Computed values

* H₂/CH-covered tetragonal WSi₂(112) (Si-terminated, 4.8 CH/nm²), cell cross-section 1.24 nm^2: optB88-vdW//rev-vdW-DF2 (remark: the same calculation in rev-vdW-DF2 missed its lab check on clean surfaces; the surface itself rearranges) adsorption energy (negative if bound) -0.10 eV, change in adsorption energy from the clean surface (positive if weaker) -0.02 eV
* MoP (space group P-6m2), Si migration by the vacancy mechanism, on Mo's site, paired with a vacancy of Mo: r2SCAN (remark: not checked against measurements; a structure wasn't relaxed in its final electronic state; activation energies built on it missed their lab check) migration barrier (within the (001) plane) 3.53 eV, upper bound on the migration barrier (in all three dimensions) 4.55 eV, top of the highest hop in which the guest moves (above the lowest guest-vacancy pair) 3.53 eV
* gaseous Ge(OH)(iPr-amd), name: (N,N'-diisopropylacetamidinato)(hydroxo)germanium: r2SCAN-D4//ωB97X-D3(BJ) (remark: not checked against measurements) vertical ionization energy 7.59 eV, adiabatic ionization energy 7.16 eV
* monoclinic ZrO2 (space group P21/c), C on O's site next to Hf on Zr's site, charge +1, spin 1/2, on the O site with 3 Zr at a mean 2.09 Å, about C1 symmetry, nucleus: Hf with 6 O at 2.08 to 2.27 Å and 1 C at 2.22 Å, part of the defect, 2.22 Å from the atom with the most spin: DD-PBE0 on HSE06 geometries (remark: the isotropic part lacks core polarization) isotropic ¹⁷⁷Hf hyperfine coupling a -14.6 MHz, axial ¹⁷⁷Hf hyperfine coupling b (A∥ = a + 2b) 1.47 MHz
* amorphous ternary oxide containing gallium and zinc in a mole ratio of 1 to 5, Zn atom (bonded to 4 O at 1.92 to 2.08 Å) (the lower in coupling of 2 such), pristine, quenched model 4: r2SCAN (remark: such values missed their lab check; a learned potential made the glass) quadrupole coupling C_Q of ⁶⁷Zn -22.2 MHz, field-gradient asymmetry η 0.66
* gaseous S(NEtMe)2⁻, doublet, in loosely held pieces, anion of: bis(ethylmethylamido)sulfur: ωB97X-D3(BJ) (remark: the ion is at best metastable) shortest S-N distance 1.766 Å
* beta-gallium sesquioxide (space group C2/m), Zr_Ga–Li_Ga, ground-state structure at each charge state q: HSE06 (remark: its two charges lie on unlike sites or axes; not checked against measurements) transition level above valence band (+1/0) 0.80 eV, pressure coefficient of the transition level's height above the valence band (+1/0) -12 meV/GPa, pressure coefficient of the transition level's depth below the conduction band (+1/0) 58 meV/GPa
* monoclinic hafnium(IV) oxide, Ti_Hf–Mg_Hf, charge -1, spin 1/2, about C1 symmetry, nucleus: Hf with 7 O at 2.05 to 2.23 Å, 2.23 Å from the atom with the most spin: HSE06 (remark: this charge is never the stable one; the isotropic part lacks core polarization) principal ¹⁷⁷Hf hyperfine value (smallest in size) -16.1 MHz, principal ¹⁷⁷Hf hyperfine value (middle in size) -16.9 MHz, principal ¹⁷⁷Hf hyperfine value (largest in size) -18.2 MHz
* C interstitial at the coincidence-lattice interface between C54 TiSi₂(001) and N-terminated TiN(111), interfacial area of 1.38 nm² per solute, 7:19 surface-cell matching, rotated 4.2°, strains of -3.1% and -3.6% applied to TiN, a the shortest and c the longest lattice axis: PBEsol (remark: the same calculation in r2SCAN missed its lab check; an idealized interface, with no sites tried inside the TiN; may depend strongly on the coverage; the conductor would break within itself first; the fracture surfaces are metastable) Rice-Wang change in the work of separation per solute atom (negative if embrittling) (solute on the TiSi2 fracture surface) -0.73 eV
* MgCp2 adsorbed on bare GaAs(110), 0.74 intact molecules per nm²: rev-vdW-DF2//r2SCAN+rVV10 (remark: the same calculation in r2SCAN+rVV10 missed its lab check; partly dissociated, with a bond stretched by over 18%) adsorption energy (negative if bound) -0.79 eV
* cleavage of the Mo–O bond by HF in water for the MoO₂(OH)-OMoO₂OH cluster model of MoO₃, with 6 extra explicit water molecules and 1 M etchant, route where the new group first attaches to the metal: ωB97M-V/SMD//B3LYP-D4 (remark: this method missed its lab check; the metal has fewer neighbors than in many solids, so may react far more easily than its film; the metal may hold too few waters; ωB97M-V's barriers on metals are below measured ones; forms with a further bridge, which can be much lower, were left out) Gibbs energy barrier at 25 °C (largest rise from the reactants or any minimum reached first) 51.0 kJ/mol, log10 of the Eyring rate per bond in s⁻¹ (25 °C, 1 mol/L of etchant) 3.9
* amorphous multicomponent oxide with In, Ga and Zn cations in a mole ratio of 5:1:6, Zn atom (bonded to 4 O and 1 H; to 4 O without the defect; 2.07 Å from the defect) at an O vacancy holding one H (charge -1; as H on metal; the missing O was bonded to 4 Zn; nearest metals Zn at 1.8 Å, Zn at 1.9 Å, Zn at 2.1 Å, Zn at 2.1 Å and Ga at 3.5 Å): HSE06 on r2SCAN geometries (remark: such values missed their lab check; a learned potential made the glass; it may ionize in a larger cell; metals trap two of the electrons, and in HSE06 such forms are almost never as stable as charge +1) quadrupole coupling C_Q of ⁶⁷Zn 22.3 MHz
* amorphous In-Ga-Zn oxide (In:Ga:Zn = 3:1:1), O atom (bonded to 2 In and 1 Zn; 2.70 Å from the defect) at an O vacancy holding two H (charge 0; as two H on metals; the missing O was bonded to 3 In and 1 Zn; nearest metals In at 2.1 Å, In at 2.1 Å, Zn at 2.3 Å, In at 2.5 Å and Zn at 2.9 Å): HSE06 on r2SCAN geometries (remark: such values missed their lab check; a learned potential made the glass) quadrupole coupling C_Q of ¹⁷O 5.86 MHz
* bare Ge(100), with buckled dimers (p(2×2)), C atom (bonded to 2 C and F; one of 2 alike) of intact adsorbed hexafluorobutadiene, coverage 0.78 per nm²: r2SCAN ΔSCF on r2SCAN+rVV10 geometries (remark: its lab check passed, but had no case like this; less sure, as electrons probably drifted into a level that the hole pulls down) core-level C 1s binding energy (from the vacuum level of the adsorbate-free surface, calibrated to one measured line) 291.60 eV
* gaseous Ta(SiH2ClNC(CH3)3)(N(CH3)2)3Cl: ωB97X-D3(BJ) dipole moment 3.67 D
* zinc telluride (ZnTe), N_Te–Al_Zn, charge 0, C3v symmetry, local vibrational mode: the 4th highest of 4 found about its light atoms, 2-fold degenerate: r2SCAN (remark: further local modes may be missing) share of the mode's kinetic energy (on the defect's Al) 0.85
* OH/H-terminated Si₀.₅Ge₀.₅(100) (OH on Si and H on Ge of each dimer, alternating sides along the row), surface O atom (bonded to H and Si, and to B of the adsorbate; level with the adsorbate-free surface's top heavy atom) beside intact adsorbed BF3, surface coverage 0.82 nm⁻²: r2SCAN on r2SCAN+rVV10 geometries (remark: one random arrangement of the alloy) Bader charge of O (ground state) -1.49 e, Bader charge of O (with the core hole, counting its charge) -0.95 e
* Pca2_1 Hf₀.₅Zr₀.₅O₂ (001) slab in vacuum (6 cation layers), c-axis polar, Hf and Zr planes alternating, (1×2) cell, 2 OH⁻ adsorbed at the positive polar face and 2 H⁺ at the negative polar face, 2 Sm substituted for Hf and 1 O vacancy in each 53 Å² cell, dopants in the first cation layer of the positive polar face: r2SCAN on r2SCAN+rVV10 geometries (remark: not checked against measurements; includes a lasting rearrangement of the host) solution energy (taking up bixbyite Sm2O3 and giving off monoclinic HfO2) -0.497 eV per Sm
* H-terminated Si(100)-(2×1) (one H per dimer atom), band of the rock of CH3 bonded to C (mixed with the symmetric Mo-N stretch of N bonded to C and Mo; the highest in wavenumber of 5 such; one mode per cell) at the reacting site after the step Si-H* + Mo(NtBu)2(NMe2)2 → Si-Mo(NtBu)2(NMe2)* + HNMe2, supercell cross-section 1.2 nm²: r2SCAN+rVV10 (remark: not checked against measurements; the product may have lower forms) infrared intensity (per cell, field normal to the surface) 0.5 km/mol
* O-adsorbed Nb(110) (θ = 19.6 O/nm², initially adsorbate-free surface), 0.92 nm^2 surface supercell: r2SCAN+rVV10 (remark: a rebuilt layer, which a real surface needn't reach) number of broken back bonds in the cell 6
* ZrF₄ in the amorphous phase, reaction Zr* + CO(g) → Zr(CO)* at a top Zr atom (originally bonded to 6 F), 1.39 nm^2 surface supercell: HSE06-D3(BJ)//r2SCAN+rVV10 (remark: not checked against measurements; one site of one small amorphous model) reaction energy of the ligand's uptake -0.29 eV
* clean ZnO(101̄0) (wurtzite), reaction Ta(NMe2)5 → Ta(NMe2)4* + NMe2* (dissociative adsorption), periodic surface cell, 1.34 nm²: rev-vdW-DF2//r2SCAN+rVV10 (remark: not checked against measurements) adsorption energy before reaction (negative if bound) -1.82 eV, reaction energy (from the separated reactants to the product) -2.38 eV
* reaction Ni(CH2CHCH2)(Cp)* → Ni(CH2CHCH)(Cp)* + H* on Ni-terminated δ-Ni2Si(100) (axes b < a < c) precovered with 3.8 Cl per nm², cell cross-section 1.05 nm^2: harmonic transition-state theory on rev-vdW-DF2 (remark: this method missed its lab check on clean surfaces' barriers; the layer rearranges into a higher form than its reference, and a lower one may exist; the barrier may be too high, as the path starts above the reactants' lowest state; may be too fast, as any rise to the separated fragments isn't counted) log10 of the forward rate constant in s⁻¹ (200 °C) 9.7, log10 of the forward rate constant in s⁻¹ (300 °C) 10.5, log10 of the forward rate constant in s⁻¹ (400 °C) 11.0
* scandium trialuminide (Al₃Sc) (space group Pm3̄m), vacancy-mediated Sb diffusion, substituting for Al, as a complex with a vacant Al site: optB86b-vdW on r2SCAN geometries (remark: not checked against measurements) solute-vacancy binding energy (positive if they attract) 0.47 eV